Computed values

We ran r2SCAN+rVV10 on rescaled r2SCAN geometries on the V_Rh–F complex in cubic RhAl [Pm-3m, cubic] (remark: not checked against measurements) and found that its log₁₀ cv for 50% F trapping at 100 °C (cv in vacancies per host atom) is -39.8, its log₁₀ cv for 50% F trapping at 400 °C (cv in vacancies per host atom) is -22.7 and its log₁₀ cv for 50% F trapping at 800 °C (cv in vacancies per host atom) is -14.8.

When the V_Ti–F complex in cubic TiN [Fm-3m, cubic] is calculated with PBEsol on rescaled r2SCAN geometries (remark: not checked against measurements), the log₁₀ cv for 50% F trapping at 100 °C (cv in vacancies per host atom) is -28.9, the log₁₀ cv for 50% F trapping at 400 °C (cv in vacancies per host atom) is -16.6 and the log₁₀ cv for 50% F trapping at 800 °C (cv in vacancies per host atom) is -10.9.

When F trapped at a vacancy in W [Im-3m] is calculated with DFT-r2SCAN (remark: not checked against measurements), the log₁₀ cv for 50% F trapping at 100 °C (cv in vacancies per host atom) is -58.2, the log₁₀ cv for 50% F trapping at 400 °C (cv in vacancies per host atom) is -32.8 and the log₁₀ cv for 50% F trapping at 800 °C (cv in vacancies per host atom) is -21.0.

When the V_Ir–F complex in cubic IrAl [Pm-3m, cubic] is calculated with r2SCAN+rVV10 on rescaled r2SCAN geometries (remark: not checked against measurements; the real crystal is probably full of vacancies, unlike this ideal one), the log₁₀ cv for 50% F trapping at 100 °C (cv in vacancies per host atom) is -49.2, the log₁₀ cv for 50% F trapping at 400 °C (cv in vacancies per host atom) is -27.7 and the log₁₀ cv for 50% F trapping at 800 °C (cv in vacancies per host atom) is -17.8.

When F trapped at a vacancy of Au in AuAl2 [Fm-3m] is calculated with DFT-r2SCAN (remark: not checked against measurements), the log₁₀ cv for 50% F trapping at 100 °C (cv in vacancies per host atom) is -26.1, the log₁₀ cv for 50% F trapping at 400 °C (cv in vacancies per host atom) is -14.5 and the log₁₀ cv for 50% F trapping at 800 °C (cv in vacancies per host atom) is -9.1.

We ran DFT-r2SCAN on the V_Si–F complex in cubic CoSi [P213, cubic] (remark: not checked against measurements) and found that its log₁₀ cv for 50% F trapping at 100 °C (cv in vacancies per host atom) is -46.8, its log₁₀ cv for 50% F trapping at 400 °C (cv in vacancies per host atom) is -26.2 and its log₁₀ cv for 50% F trapping at 800 °C (cv in vacancies per host atom) is -16.7.